Ni2TaIn (P4/mmm) was studied in r²SCAN, where its absorption cross section per unit volume of a small sphere in water from 400 to 700 nm equals 9.7 μm²/μm³ and its absorption cross section per unit volume of a small sphere in water from 700 to 1350 nm equals 6.4 μm²/μm³.
Within r²SCAN, tetragonal SrZn2GaAl intermetallic (No. 107) is found to have an absorption cross section per unit volume of a small sphere in water from 400 to 700 nm of 15 μm²/μm³ and an absorption cross section per unit volume of a small sphere in water from 700 to 1350 nm of 7.5 μm²/μm³.
TiNi2Ru (P4/mmm) was studied in r²SCAN, where its absorption cross section per unit volume of a small sphere in water from 400 to 700 nm equals 7.8 μm²/μm³ and its absorption cross section per unit volume of a small sphere in water from 700 to 1350 nm equals 2.7 μm²/μm³.
Within r²SCAN, orthorhombic thulium osmium boride TmOsB2 (No. 62) is found to have an absorption cross section per unit volume of a small sphere in water from 400 to 700 nm of 12 μm²/μm³ and an absorption cross section per unit volume of a small sphere in water from 700 to 1350 nm of 4.6 μm²/μm³.
ZrTi3C2 (P-3m1) was studied in r²SCAN, where its absorption cross section per unit volume of a small sphere in water from 400 to 700 nm equals 13 μm²/μm³ and its absorption cross section per unit volume of a small sphere in water from 700 to 1350 nm equals 7.8 μm²/μm³.
Within r²SCAN, hexagonal Zr4SnSbN2 (No. 187) is found to have an absorption cross section per unit volume of a small sphere in water from 400 to 700 nm of 15 μm²/μm³ and an absorption cross section per unit volume of a small sphere in water from 700 to 1350 nm of 5.5 μm²/μm³.
tetragonal HfPdIn5 intermetallic (No. 123) was studied in r²SCAN, where its absorption cross section per unit volume of a small sphere in water from 400 to 700 nm equals 13 μm²/μm³ and its absorption cross section per unit volume of a small sphere in water from 700 to 1350 nm equals 4.4 μm²/μm³.
tetragonal calcium platinum aluminum germanide Ca2Pt4Al3Ge (No. 115) was studied in r²SCAN, where its absorption cross section per unit volume of a small sphere in water from 400 to 700 nm equals 25 μm²/μm³ and its absorption cross section per unit volume of a small sphere in water from 700 to 1350 nm equals 4.6 μm²/μm³.
Within r²SCAN, monoclinic YAu8Al2 intermetallic (No. 12) is found to have an absorption cross section per unit volume of a small sphere in water from 400 to 700 nm of 17 μm²/μm³ and an absorption cross section per unit volume of a small sphere in water from 700 to 1350 nm of 3.8 μm²/μm³.
Within r²SCAN, orthorhombic ordered Mg0.625Zn0.375 (No. 65) is found to have an absorption cross section per unit volume of a small sphere in water from 400 to 700 nm of 5.8 μm²/μm³ and an absorption cross section per unit volume of a small sphere in water from 700 to 1350 nm of 1.6 μm²/μm³.
Within r²SCAN, orthorhombic hafnium zinc carbide Hf4ZnC2 (No. 63) is found to have an absorption cross section per unit volume of a small sphere in water from 400 to 700 nm of 17 μm²/μm³ and an absorption cross section per unit volume of a small sphere in water from 700 to 1350 nm of 7.1 μm²/μm³.
Within r²SCAN, Ti2NiPd6 (Fmmm) is found to have an absorption cross section per unit volume of a small sphere in water from 400 to 700 nm of 9.4 μm²/μm³ and an absorption cross section per unit volume of a small sphere in water from 700 to 1350 nm of 3.4 μm²/μm³.
orthorhombic yttrium chromium carbide YCr2C2 (No. 70) was studied in r²SCAN, where its absorption cross section per unit volume of a small sphere in water from 400 to 700 nm equals 16 μm²/μm³ and its absorption cross section per unit volume of a small sphere in water from 700 to 1350 nm equals 5.9 μm²/μm³.
Within r²SCAN+U, tetragonal barium cobalt rhodium oxide Ba2CoRhO6 (No. 139) is found to have an absorption cross section per unit volume of a small sphere in water from 400 to 700 nm of 17 μm²/μm³ and an absorption cross section per unit volume of a small sphere in water from 700 to 1350 nm of 5.6 μm²/μm³.
YCu3Rh4O12 (Im-3) was studied in r²SCAN+U, where its absorption cross section per unit volume of a small sphere in water from 400 to 700 nm equals 12 μm²/μm³ and its absorption cross section per unit volume of a small sphere in water from 700 to 1350 nm equals 3.2 μm²/μm³.
cubic Ni2ZnIn intermetallic (No. 225) was studied in r²SCAN, where its absorption cross section per unit volume of a small sphere in water from 400 to 700 nm equals 24 μm²/μm³ and its absorption cross section per unit volume of a small sphere in water from 700 to 1350 nm equals 7.6 μm²/μm³.
hexagonal Co3Ir intermetallic (No. 187) was studied in r²SCAN, where its absorption cross section per unit volume of a small sphere in water from 400 to 700 nm equals 9.5 μm²/μm³ and its absorption cross section per unit volume of a small sphere in water from 700 to 1350 nm equals 3.2 μm²/μm³.
Within r²SCAN, orthorhombic Y2Cu2Ga intermetallic (No. 71) is found to have an absorption cross section per unit volume of a small sphere in water from 400 to 700 nm of 27 μm²/μm³ and an absorption cross section per unit volume of a small sphere in water from 700 to 1350 nm of 4.6 μm²/μm³.
Within r²SCAN, tetragonal scandium nickel rhodium silicide ScNiRhSi3 (No. 139) is found to have an absorption cross section per unit volume of a small sphere in water from 400 to 700 nm of 15 μm²/μm³ and an absorption cross section per unit volume of a small sphere in water from 700 to 1350 nm of 5.3 μm²/μm³.
Within r²SCAN, tetragonal yttrium indium silicide Y2InSi2 (No. 127) is found to have an absorption cross section per unit volume of a small sphere in water from 400 to 700 nm of 12 μm²/μm³ and an absorption cross section per unit volume of a small sphere in water from 700 to 1350 nm of 5.0 μm²/μm³.
Within r²SCAN, PuNi3-type YNi3 is found to have an absorption cross section per unit volume of a small sphere in water from 400 to 700 nm of 16 μm²/μm³ and an absorption cross section per unit volume of a small sphere in water from 700 to 1350 nm of 4.0 μm²/μm³.
Within r²SCAN, tetragonal Ca2PdAu3Zn4 intermetallic (No. 115) is found to have an absorption cross section per unit volume of a small sphere in water from 400 to 700 nm of 26 μm²/μm³ and an absorption cross section per unit volume of a small sphere in water from 700 to 1350 nm of 3.6 μm²/μm³.
Within r²SCAN, orthorhombic Y3Ag2Sn intermetallic (No. 65) is found to have an absorption cross section per unit volume of a small sphere in water from 400 to 700 nm of 19 μm²/μm³ and an absorption cross section per unit volume of a small sphere in water from 700 to 1350 nm of 7.9 μm²/μm³.
monoclinic Ba2C2At (No. 15) was studied in r²SCAN+rVV10, where its absorption cross section per unit volume of a small sphere in water from 400 to 700 nm equals 12 μm²/μm³ and its absorption cross section per unit volume of a small sphere in water from 700 to 1350 nm equals 19 μm²/μm³.
tetragonal ruthenium nickel silicide Ru2NiSi (No. 123) was studied in r²SCAN, where its absorption cross section per unit volume of a small sphere in water from 400 to 700 nm equals 12 μm²/μm³ and its absorption cross section per unit volume of a small sphere in water from 700 to 1350 nm equals 4.3 μm²/μm³.
CaIrIn2Al2 (Pmma) was studied in r²SCAN, where its absorption cross section per unit volume of a small sphere in water from 400 to 700 nm equals 9.6 μm²/μm³ and its absorption cross section per unit volume of a small sphere in water from 700 to 1350 nm equals 4.9 μm²/μm³.
Within r²SCAN, Ca3In4Al2 (C2/m) is found to have an absorption cross section per unit volume of a small sphere in water from 400 to 700 nm of 15 μm²/μm³ and an absorption cross section per unit volume of a small sphere in water from 700 to 1350 nm of 3.9 μm²/μm³.
delafossite PdRhO2 was studied in r²SCAN, where its absorption cross section per unit volume of a small sphere in water from 400 to 700 nm equals 16 μm²/μm³ and its absorption cross section per unit volume of a small sphere in water from 700 to 1350 nm equals 7.5 μm²/μm³.
Within r²SCAN, AgGa4 (Imma) is found to have an absorption cross section per unit volume of a small sphere in water from 400 to 700 nm of 5.4 μm²/μm³ and an absorption cross section per unit volume of a small sphere in water from 700 to 1350 nm of 1.3 μm²/μm³.
Ti6ZnBi (P-6m2) was studied in r²SCAN, where its absorption cross section per unit volume of a small sphere in water from 400 to 700 nm equals 16 μm²/μm³ and its absorption cross section per unit volume of a small sphere in water from 700 to 1350 nm equals 4.7 μm²/μm³.
Hf2ZrC3 (Pnma) was studied in r²SCAN, where its absorption cross section per unit volume of a small sphere in water from 400 to 700 nm equals 16 μm²/μm³ and its absorption cross section per unit volume of a small sphere in water from 700 to 1350 nm equals 6.7 μm²/μm³.
Within r²SCAN, Sr2Ni6B (Fm-3m) is found to have an absorption cross section per unit volume of a small sphere in water from 400 to 700 nm of 15 μm²/μm³ and an absorption cross section per unit volume of a small sphere in water from 700 to 1350 nm of 7.3 μm²/μm³.